## Nb$_{6}$Zr$_{6}$AlN$_{15}$ [C2/m]
DFT (r2SCAN) results
density: 6.81 g/cm³
cohesive energy: 6.65 eV/atom
states at Fermi level: 0.299 per eV per atom

## AlBaLiAs$_{2}$ [Fddd]
DFT (r2SCAN) results
density: 4.52 g/cm³
cohesive energy: 3.67 eV/atom

## Mo$_{14}$KSe$_{4}$ [P4/mmm]
DFT (r2SCAN) results
shear modulus: 50 GPa
Young's modulus: 127 GPa

## (110)-oriented Rh$_{3}$MgB surface [Pm$\bar{3}$m]
r²SCAN+rVV10 results
surface energy: 2.33 J/m²

## Sn$_{3}$Si$_{2}$O$_{25}$P$_{6}$ [R$\bar{3}$]
DFT (r2SCAN) results
magnetic moment: 0.00 μB per atom

## VW2CoB3 [Cmcm], (010) surface, no spin
DFT (r2SCAN) results
surface energy: 3.61 J/m²

## Si$_{39}$P$_{2}$Se$_{40}$S$_{39}$ [P1]
vdW-DF3-opt2 results
density: 3.15 g/cm³
energy above competing phases: 18 meV/atom

## Zr5Pt2In4 [Pnnm], (301) surface
DFT (r2SCAN) results
surface energy: 1.57 J/m²

## Zr8GeSi7 [Cm]
DFT (r2SCAN) results
volume: 17.8 Å³ per atom

## BaTa4Te3 [Cmcm]
a learned potential, on a structure that the potential relaxed and DFT didn't results
volume by a learned potential, on a structure that it relaxed and DFT didn't: 25.78 Å³ per atom
formation energy by a learned potential, on a structure that it relaxed and DFT didn't: -0.695 eV per atom
energy above rivals by a learned potential, on a structure that it relaxed and DFT didn't: 42 meV per atom

## (100)-oriented In$_{3}$AuAg$_{2}$O$_{6}$ surface [C2/m]
r²SCAN+rVV10 results
surface energy: 0.98 J/m²

## K2Mo3O10 [Pnma]
hybrid DFT (HSE06) results
calculated band gap: 4.29 eV

## RhIrO4 [Cmmm]
DFT (r2SCAN) results
bulk modulus: 277 GPa

## Ni$_{16}$Mg$_{6}$P$_{7}$ [Fm$\bar{3}$m]
DFT (r2SCAN) results
magnetic moment: 0.00 μB per atom

## BaGe4O9 [Pca21]
DFT (r2SCAN) results
magnetic moment: 0.00 μB per atom

## Rh$_{3}$Te$_{8}$ [R$\bar{3}$]
DFT (r2SCAN) results
magnetic moment: 0.00 μB per atom

## HfNiBa$_{2}$O$_{6}$ [P$\bar{3}$m1]
r²SCAN+U results
volume: 15.1 Å³ per atom

## Ta3Ru8Sn5 [Cm]
DFT (r2SCAN) results
calculated band gap: 0.00 eV

## Nb$_{3}$AgBa$_{2}$O$_{10}$ [I$\bar{4}$m2]
DD-r²SCANH with spin-orbit coupling results
excess of the least direct gap over the band gap by DD-r2SCANH: 0.00 eV

## SnMg$_{30}$Te$_{32}$ [P$\bar{4}$3m]
r²SCAN+rVV10 results
bulk modulus: 35 GPa

## ordered Ba$_{0.2}$Ca$_{0.8}$O [I4/m]
DFT (r2SCAN) results
density: 4.08 g/cm³
energy above competing phases: 94 meV/atom
cohesive energy: 5.49 eV/atom

## Bi3ScTa12O36 [Pm]
r²SCANh results
volume: 12.5 Å³ per atom

## Ca3Ni3Bi4 [I-43d]
r²SCAN+rVV10 results
bulk modulus: 61 GPa

## Ti3P2SI [P3m1], (0001) surface
r²SCAN+D4 results
surface energy: 0.22 J/m²